Simulation summary

reaction NiCp(NO)* → Ni(NO)* + (Cp)* on Al/Ni-terminated NiAl(110) precovered with 4.3 C2H5 per nm², 0.94 nm² cell by harmonic transition-state theory on optB88-vdW//rev-vdW-DF2 (remark: the same calculation in rev-vdW-DF2 missed its lab check on clean surfaces' barriers; the layer rearranges into a higher form than its reference, and a lower one may exist; a lower path may have been missed; only an estimate, as no saddle converged; may be too fast, as any rise to the separated fragments isn't counted) → log₁₀ of the forward rate constant k_f (s⁻¹) at 200 °C -8.0, log₁₀ of the forward rate constant k_f (s⁻¹) at 300 °C -4.1, log₁₀ of the forward rate constant k_f (s⁻¹) at 400 °C -1.3, log10 of the probability of reaction per impinging gas molecule at 300 °C, provided the layer does not block it -8.2
conversion of surface-bound HCOOH to surface-bound COOH and one H adatom on Ir(211) with acac preadsorbed at an areal density of 1.6 nm⁻², 1.82 nm² cell, acac: acetylacetonate by rev-vdW-DF2 (remark: this method missed its lab check on clean surfaces' barriers; the layer rearranges into a lower form than its reference; the layer has a lower arrangement that the search missed; counts from the reactant's rearranged layer; the top may be too high, as its layer is in a higher form than the reactant's; the search may have missed a lower arrangement of the layer) → forward activation barrier from the adsorbed reactant 0.25 eV
bilayer of H-MoSTe (S-Mo-Te from the bottom) sliding from AbA BcB to AbA CaC stacking, sites lettered from the bottom, anions in capitals by HSE06-D3(BJ) on r²SCAN+rVV10 geometries (remark: not checked against measurements; rough, as the gap is nearly or fully closed) → change in the potential step ΔV = V(vacuum above) − V(vacuum below) 95.9 mV, 2D ferroelectric polarization (half the magnitude of the out-of-plane dipole change per area on switching) 0.425 pC/m
amorphous Ga-Zn-O with Ga:Zn = 2:1, O atom (neighbours Ga at 1.84 Å (which has 4 O), Ga at 1.86 Å (4 O), Ga at 1.89 Å (5 O)), defect-free, quenched sample 3, 1 eV broadening, energy scale calibrated to ZnO's measured peak by r²SCAN with a full core hole (remark: such values missed their lab check; a learned potential made the glass) → oxygen K-edge photoabsorption onset (defined by σ reaching 0.25 Mb) 533.34 eV, E_centroid (O K-edge XAS, 528–548 eV) 538.82 eV, O K-edge XAS peak position (only peak) 537.5 eV
extra O atom at an interstitial site near the amorphous HfO2/amorphous In2O3 interface, 1.4 Å into the amorphous In2O3 from interface 1, bonded to 2 In + 1 O at charge +2, bonded to 4 In at charge -2, Fermi level at the VBM of amorphous In2O3, against O2 molecules by HISS (remark: one site in one model; includes a wider rearrangement of the stack; the defect moves or rebonds away from this site; not converged with the cell's size; its depth differs with its charge; not checked against measurements) → formation energy (q = +2) -3.24 eV
amorphous Ta2O5, one triplet O2 molecule by transition-state theory on rev-vdW-DF2 on r²SCAN+rVV10 geometries (remark: not checked against measurements; a learned potential made the glass; the search can miss sites where the gas takes an electron or reacts; uncertain by an order of magnitude or more; a real film may be far more permeable; in some cells the barrier is only a lower bound for its path, or one of the path's saddles is unconfirmed, so the barrier may be too low, or a lower path may be missing, or the gas only turns or shifts at the saddle, or the top is approximate, as no saddle converged) → log10 of the permeability coefficient in mol/(m·s·Pa) at infinite dilution and 25 °C, median over 5 simulation cells -52.8, log10 of the permeability coefficient in mol/(m·s·Pa) at infinite dilution and 200 °C, median over 5 simulation cells -39.1, log10 of the permeability coefficient in mol/(m·s·Pa) at infinite dilution and 400 °C, median over 5 simulation cells -32.1
α-Al2O3 in No. 167, point defect Ta_i, net spin 1 μB at charge +2 and 2 μB at charge +1 by r2SCAN meta-GGA (remark: one charge is never the lowest (negative U); such values missed their lab check) → PL FWHM (0 K, electron capture, initial charge +2) 0.74 eV, emission bandwidth at 0 K for hole capture by a center of charge +1 0.74 eV
zincite (ZnO), Ag_Zn-Sn_Zn associate, charge +1, atom: Ag with 4 O at 2.19 to 2.53 Å, part of the defect by r²SCAN ΔSCF (remark: such values missed their lab check, which had only other elements) → Ag 3d BE shift referenced to the silver-on-zinc defect with charge -1 1.02 eV, initial-state contribution to the Ag 3d core-level shift relative to substitutional Ag on the Zn site in charge state -1 1.13 eV, final-state contribution to the Ag 3d core-level shift relative to Ag on the Zn site in charge state -1 -0.11 eV
shorted metal-ferroelectric-metal structure of Pca2_1 Hf0.5Zr0.5O2(001) with Mo(110) as top and bottom electrodes, 8 cation planes thick, ordered alloy, bcc Mo strained to fit the film, abrupt single-domain model, polarization counted from cubic fluorite, with Nb in place of all the outermost cations and 1/2 O added for each outermost cation at its top interface, at the top electrode by LDA on r²SCAN+rVV10 geometries (remark: the same calculation in r2SCAN+rVV10 missed its lab check; includes any change in the interface's bonding) → n-type SBH difference between polarization states (away from minus toward the electrode) 0.32 eV
bare (110)-oriented tantalum surface, ordered monolayer of the sulfonic acid C10H5F17O3S (R-SO3H → RSO3* + ½ H2, R = 1H,1H,2H,2H-perfluorodecyl), 2.61 molecules per nm², 1 per cell by BEEF-vdW on rev-vdW-DF2 geometries (remark: not checked against measurements) → energy of reaction per attached molecule starting from the unfunctionalised substrate and the gas (negative if downhill) -3.05 eV, work function of the unfunctionalized surface 5.01 eV
vitreous GeSe2, reaction Ge-Se + H2O → Ge-OH + H-Se of one molecule with one Ge-Se bond, at one 2.39 Å bond picked as typical, with the attacked Ge bonded to 4 Se, and the leaving Se to 2 Ge at an angle of 78° to the bond by r²SCAN on r²SCAN+rVV10 geometries (remark: not checked against measurements; a learned potential made the glass) → pre-reactive complex energy relative to the separated reactants (free molecule and empty glass) -0.24 eV
SiH2CH3 adsorbed on Si-terminated NiSi2(111) precovered with 9.5 Cl per nm², 1.15 nm² cell by rev-vdW-DF2 (remark: this method missed its lab check on clean surfaces; the surface itself rearranges; the layer rearranges into a higher form than its reference, and a lower one may exist) → formation energy relative to CH4(g), SiH4(g) and H2(g) 0.74 eV, ΔE_ads relative to the clean surface (positive = weaker adsorption) 1.23 eV
polar orthorhombic (Pca21) HfO2 with Ca on 6.25% of the cation sites and W on 6.25% of the cation sites, stress-free, one quasi-random Hf28Ca2W2O64 cell by GGA-PBEsol (remark: not checked against measurements) → calculated E_g (counting any defect levels) 2.53 eV
gas-phase ligand-exchange reaction HfHF3 + SiH4 → HfH2F2 + SiH3F by transition-state theory with Eckart tunneling on ωB97M-V//ωB97X-D3(BJ) (remark: not checked against measurements) → log₁₀ reaction probability per collision (100 °C, high-pressure limit) -17.9, log₁₀ reaction probability per collision (200 °C, high-pressure limit) -15.0, log₁₀ reaction probability per collision (300 °C, high-pressure limit) -13.1, log₁₀ reaction probability per collision (400 °C, high-pressure limit) -11.7
trigonal Te in P3121, interstitial Ta by HSE06 hybrid DFT (remark: an unsure finite-size correction; a lower state may be missing; spin-orbit coupling matters here, and is left out; less sure for a partly filled d or f shell; a charge may not be stable; this method missed its lab check) → (2+/3+) triple donor level below the conduction band 0.51 eV, (1−/0) acceptor level above the valence band 0.53 eV, (1−/0) acceptor level below the conduction band 0.09 eV
the reaction Ru(C6H6)(chd)* → Ru(chd)* + C6H6* on Al-terminated RuAl(100) precovered with 1.9 CH3CH(CH2)CH3 per nm², 1.61 nm² cell, chd: 1,3-cyclohexadiene by harmonic transition-state theory on RPBE//rev-vdW-DF2 (remark: only an estimate, as no saddle converged; may be too fast, as any rise to the separated fragments isn't counted; the reactant is unbound in this method, so this means little) → log₁₀ of the forward rate constant k_f (s⁻¹) at 200 °C -3.2, log₁₀ of the forward rate constant k_f (s⁻¹) at 300 °C -0.2, log₁₀ of the forward rate constant k_f (s⁻¹) at 400 °C 1.9
cubic Y2O3 in Ia-3, Ni on Y's site, charge -2, spin 1/2, on the Y site with 6 O at a mean 2.28 Å, about C1 symmetry, nucleus: O with 1 Ni at 2.06 Å and 3 Y at 2.22 to 2.29 Å, 2.06 Å from the atom with the most spin by HSE06 hybrid DFT → isotropic hyperfine parameter a for ¹⁷O -23.2 MHz, ¹⁷O anisotropic HFCC A_aniso (A∥ = A_iso + 2A_aniso) -4.26 MHz, e²qQ/h for ¹⁷O -2.45 MHz, EFG asymmetry parameter η 0.10, spin-up minus spin-down electron count in the atom's Voronoi cell 0.018 electrons, atomic s spin population ρ_s (PAW sphere) 0.003 electrons
CH adsorbed on Si-terminated tetragonal WSi2(112) precovered with 14.5 Si per nm², 1.24 nm² cell by rev-vdW-DF2 (remark: the search may have missed a lower arrangement of the layer) → nearest-neighbour C_ads–Si_surf distance 1.89 Å, d(C–H) in the adsorbate 1.11 Å
Y solute at the Σ17 (530)[001] symmetrical tilt GB in bcc Mo, substituting for Mo 1.9 Å from the boundary plane, one solute atom per 0.87 nm² by r2SCAN meta-GGA (remark: this method missed its lab check) → energy of the segregated solute minus that of the solute on a substitutional site in bulk Mo -1.18 eV
Pt(110)/m-Hf0.5Zr0.5O2(001) (P21/c)/Pt(110) capacitor under short-circuit boundary conditions, 8 cation planes thick, ordered alloy, clamped to the polar phase's lattice, twofold axis a along the polar phase's long axis, fcc Pt strained to fit the film, abrupt single-domain model by TASK on r²SCAN+rVV10 geometries (remark: the same calculation in HSE06 missed its lab check; the electrode is strained by up to 5.7%; an electrode reconstructed) → average electron Schottky barrier of the top and bottom interfaces 2.44 eV, hole barrier height averaged over both interfaces 2.70 eV
CuAl2 in I4/mcm, free-standing 0.75 nm thick (101) film, 12 atomic layers, both faces Al-terminated and cut 0.34 Å above the next Cu layer, with 4.3 O atoms/nm² adsorbed in an ordered layer on the top face, 300 K, current along [1-1-1] by PBEsol on rescaled r²SCAN geometries (remark: not checked against measurements) → ballistic conductance normalised to width 4.60 G₀/nm, area-normalized ballistic conductance 0.475 ×10¹⁵ S/m², ballistic conductance per area normalized to the bulk value 0.483, conductivity normalised by its bulk value at the same constant τ 0.318, ballistic conductance ratio G/G_clean (same crystallographic direction) 0.712
bare monoclinic ZrO2(-111), C atom (bonded to 3 H and C) of intact adsorbed BuSH, coverage 0.75 per nm² by r²SCAN ΔSCF on r²SCAN+rVV10 geometries (remark: not checked against measurements; at best metastable, as a reacted form is lower) → core-level C 1s binding-energy shift (relative to C bonded to 3 H and C in gaseous BuSH) -0.94 eV, initial-state part of the C 1s shift (relative to C bonded to 3 H and C in gaseous BuSH) 0.01 eV, final-state (screening) part of the C 1s shift (relative to C bonded to 3 H and C in gaseous BuSH) -0.95 eV
TiAl in No. 123, (100) slab, L10 structure, 15.9 Å slab, relaxed in the 1×1 cell, cut between atomic planes 1.99 Å apart, with Ti and Al outermost on both sides, for the Al atom 1.95 Å below the outermost atom by r2SCAN meta-GGA (remark: r2SCAN probably overstates the clean faces' magnetism) → outward displacement from the ideal bulk position 0.02 Å, lateral displacement relative to the bulk-terminated position 0.00 Å, net Bader charge -0.67 e, nearest-neighbor Al-Al distance 2.784 Å, on-site magnetic moment m 0.02 Bohr magnetons
Sb_3 cluster on the clean InP(110) surface, lowest form found, unreacted with the surface by r²SCAN+rVV10 (remark: this method missed its lab check) → binding energy per atom relative to isolated adatoms (positive = bound) 0.56 eV, dissociation energy for loss of one atom as an isolated adatom 0.99 eV, binding energy per atom relative to free atoms (positive = bound) 2.58 eV